Computed values

According to PET-OMAD-S (machine-learned potential), GaSrN [No. 129] has a shear modulus (Hill average) of 38.72 GPa, a Young's modulus (Hill average) of 97.76 GPa, an elastic constant C11 of 107.2 GPa, an elastic constant C12 of 53.17 GPa, an elastic constant C13 of 29.52 GPa and an elastic constant C33 of 185.4 GPa.
At the SevenNet-0 (machine-learned potential) level, In6AlGa3P10 [C2] shows a shear modulus (Hill average) of 28.24 GPa, a Young's modulus (Hill average) of 73.64 GPa, a highest zone-centre vibration of the computed cell of 361.1 cm⁻¹, an energy of mixing from In3Ga2P5 and In3Al2P5 in the I-4m2 structure of -0.936 meV/atom, a Poisson's ratio (Hill average) of 0.304 and a Vickers hardness (empirical estimate) of 4.264 GPa.
According to SevenNet-l3i5 (machine-learned potential), AlBaP2O8 [No. 164] has a shear modulus (Hill average) of 38.57 GPa, a Young's modulus (Hill average) of 98.61 GPa, an elastic constant C11 of 174.3 GPa, an elastic constant C12 of 84.52 GPa, an elastic constant C13 of 38.99 GPa and an elastic constant C33 of 75.76 GPa.
According to PET-OMAD-S (machine-learned potential), Ti2TaMo3 [P4mm] has a shear modulus (Hill average) of 43.92 GPa, a Young's modulus (Hill average) of 121.4 GPa, an elastic constant C11 of 270.9 GPa, an elastic constant C12 of 128.6 GPa, an elastic constant C13 of 125.0 GPa and an elastic constant C33 of 251.1 GPa.
According to PET-OMat-S (machine-learned potential), V4O2HF7 [P1] has a shear modulus (Hill average) of 33.99 GPa, a Young's modulus (Hill average) of 86.19 GPa, a highest zone-centre vibration of the computed cell of 1443 cm⁻¹, a Poisson's ratio (Hill average) of 0.268, a longitudinal speed of sound in a polycrystal of 5.501 km/s and a transverse speed of sound in a polycrystal of 3.097 km/s.
According to PET-OMat-S (machine-learned potential), LuY6LaSi8 [No. 8] has a shear modulus (Hill average) of 57.89 GPa, a Young's modulus (Hill average) of 141.2 GPa, a highest zone-centre vibration of the computed cell of 349.5 cm⁻¹, an energy of mixing from LaY3Si4 and Y3LuSi4 in the Cm structure of -2.602 meV/atom, a Poisson's ratio (Hill average) of 0.219 and a longitudinal speed of sound in a polycrystal of 5.655 km/s.
At the SevenNet-0 (machine-learned potential) level, AlCu3Ag4 [No. 160] shows a shear modulus (Hill average) of 20.73 GPa, a Young's modulus (Hill average) of 58.10 GPa, an elastic constant C11 of 133.1 GPa, an elastic constant C12 of 90.06 GPa, an elastic constant C13 of 74.68 GPa and an elastic constant C33 of 138.2 GPa.
At the PET-OMAD-S (machine-learned potential) level, Nb2TaGe6 [No. 21] shows a shear modulus (Hill average) of 103.8 GPa, a Young's modulus (Hill average) of 253.0 GPa, a Poisson's ratio (Hill average) of 0.218, a longitudinal speed of sound in a polycrystal of 5.553 km/s, a transverse speed of sound in a polycrystal of 3.334 km/s and an elastic Debye temperature of 437.1 K.
According to PET-OMat-S (machine-learned potential), VBa2S4 [No. 11] has a shear modulus (Hill average) of 12.08 GPa, a Young's modulus (Hill average) of 31.55 GPa, a Poisson's ratio (Hill average) of 0.306, a longitudinal speed of sound in a polycrystal of 3.380 km/s, a transverse speed of sound in a polycrystal of 1.788 km/s and an elastic Debye temperature of 194.8 K.
At the DFT-PBEsol level, wolframite-type gallium orthotantalate shows a shear modulus (Hill average) of 89.14 GPa, a Young's modulus (Hill average) of 234.6 GPa and a Poisson's ratio (Hill average) of 0.316.
At the PET-OMAD-S (machine-learned potential) level, Zr7Sc [No. 71] shows a shear modulus (Hill average) of 28.30 GPa, a Young's modulus (Hill average) of 76.00 GPa, a Poisson's ratio (Hill average) of 0.343, a longitudinal speed of sound in a polycrystal of 4.329 km/s, a transverse speed of sound in a polycrystal of 2.117 km/s and an elastic Debye temperature of 250.9 K.
At the PET-OMAD-S+D3(BJ) (machine-learned potential) level, ZnSbI [No. 63] shows a shear modulus (Hill average) of 14.91 GPa, a Young's modulus (Hill average) of 38.05 GPa and a Poisson's ratio (Hill average) of 0.276.
According to MACE-MPA-0 (machine-learned potential), RhCrHf2 [No. 123] has a shear modulus (Hill average) of 65.76 GPa, a Young's modulus (Hill average) of 171.9 GPa, an elastic constant C11 of 256.7 GPa, an elastic constant C12 of 103.3 GPa, an elastic constant C13 of 95.81 GPa and an elastic constant C33 of 237.4 GPa.
At the PET-OMAD-S (machine-learned potential) level, Zr3Si2Ge [No. 15] shows a shear modulus (Hill average) of 81.55 GPa, a Young's modulus (Hill average) of 202.5 GPa, a highest zone-centre vibration of the computed cell of 381.9 cm⁻¹, an energy of mixing from ZrSi and ZrGe in the Cmcm structure of 6.717 meV/atom, a Poisson's ratio (Hill average) of 0.241 and a longitudinal speed of sound in a polycrystal of 6.154 km/s.
According to SevenNet-l3i5 (machine-learned potential), V4C3Si [No. 194] has a shear modulus (Hill average) of 90.02 GPa, a Young's modulus (Hill average) of 240.7 GPa, an elastic constant C11 of 359.1 GPa, an elastic constant C12 of 173.4 GPa, an elastic constant C13 of 198.8 GPa and an elastic constant C33 of 357.3 GPa.
At the PET-MAD-S 1.6 (machine-learned potential) level, TaNb3C2 [Pmn21] shows a shear modulus (Hill average) of 100.4 GPa, a Young's modulus (Hill average) of 260.6 GPa, a Poisson's ratio (Hill average) of 0.298, a longitudinal speed of sound in a polycrystal of 6.043 km/s, a transverse speed of sound in a polycrystal of 3.242 km/s and an elastic Debye temperature of 447.1 K.